Calculated properties

* silver zinc indium telluride AgZn₂InTe₄ (#82): r2SCAN+rVV10 formation energy -0.42 eV per atom
* actinium vanadium oxide AcVO₃ (#221): r2SCAN+rVV10 net magnetic moment 0.00 μB per atom
* La2SiAs (Cmcm), (010) surface: RPBE adsorption energy of H by RPBE -0.41 eV
* FeNiSi (Pnma): r²SCAN mean energy of a set of vacancies 1.45 eV
* tantalum sulfide TaS₂ (#187): rev-vdW-DF2 formation energy -1.13 eV per atom [measured: TaS2 (hexagonal): formation enthalpy -354 kJ/mol (298 K)]
* VSe2I2 (C2/m), (001) surface: r2SCAN+rVV10 ionization potential 5.68 eV
* Al₄Sb₃N (#215): r²SCAN bulk modulus 73 GPa
* zirconium nickel silicide Zr₂Ni₃Si₄ (#64): PBEsol formation energy -0.89 eV per atom
* BiAsO₄ (#14): r²SCAN calculated band gap 3.95 eV
* lanthanum indium telluride La₃InTe₆ (#18): r²SCAN volume 34.0 Å³ per atom
* Co₄Ir intermetallic (#87): r²SCAN density 12.06 g/cm³, cohesive energy 5.16 eV/atom, states at Fermi level 0.69 per eV per atom
* Al₃CuAs₂Se₂ (#115): HSE06 calculated band gap 2.03 eV
* nitratine (NaNO₃) (#167): HSE06 calculated least direct gap 5.45 eV
* Ca₃Bi₄ intermetallic (#220): r2SCAN+rVV10 volume 31.9 Å³ per atom
* Zr₂Ag intermetallic (#139): r2SCAN+rVV10 bulk modulus 111 GPa
* Ba₅Al₅Sn intermetallic (#187): r²SCAN net magnetic moment 0.00 μB per atom